Calculated properties

We ran r²SCAN+rVV10 on the reaction B-C + H2 → B-H + H-C of one molecule with one B-C bond in SiBCN glass (H atomic fraction 8%, model stoichiometry Si28B24N54C8H10) (at one 1.55 Å bond picked as typical, with the attacked B bonded to 2 N and 1 C, and the leaving C to 2 B and 2 Si at angles of 99°, 111° and 118° to the bond, with the molecule beside it, before it reacts) (remark: the glass is a bond-switching model) and found that its B–C distance for the scissile bond (attacked to departing atom) is 1.55 Å, its d(B–H) between the attacked atom and the attacking atom from the molecule is 2.67 Å, its distance between the attacking H of the molecule and the transferred H is 0.75 Å and its distance between the leaving C and the transferred H is 3.21 Å.